Calculated properties

dipotassium tetracyanozincate (K2Zn(CN)4) (Fd-3m, No. 227); r2SCAN+rVV10; K0 21 GPa
Lu2O3 (Ia-3); rev-vdW-DF2; K0 162 GPa; vs expt.: bulk modulus 139.74 GPa (Mn2O3 type, polycrystal, 293 K, adiabatic, 96% dense, resonance)